First-principles data

Task: estimate the DFT-r2SCAN result for a Ga vacancy near the interface of HfO2 on GaAs(110) (3.3 Å into the GaAs from interface 2, the lower (110) face of GaAs against HfO2, at a site bonded to 4 As) (remark: one site in one model; one charge is only metastable; the defect moves or rebonds away from this site; includes a wider rearrangement of the stack; not converged with the cell's size; the same calculation in HSE06 missed its lab check).
Answer: defect transition level (+2/+1) above EV of GaAs -0.41 eV

Task: estimate the DFT-r2SCAN result for O_i in the interface region of Al₂O₃ on Ga-terminated GaAs(001) (0.5 Å into the GaAs from interface 2, the lower cation-terminated (001) face of GaAs against Al2O3, bonded to 1 As + 1 Ga at charge 0, bonded to 1 Al + 2 Ga at charge -2) (remark: one site in one model; its depth differs with its charge; the same calculation in HSE06 missed its lab check).
Answer: defect transition level (0/-2) above EV of GaAs 0.75 eV